Q: What does Meep, on r2SCAN give for B2ReTa2 (No. 127)?
A: The photomask dense-line image contrast is 94.9 % and the mask-induced best-focus difference between two pitches is 6.2 nm.

Q: What does r2SCAN+rVV10 give for Ge3Pt4Sb2Te3 (No. 2)?
A: The heat of formation is -0.49 eV/atom.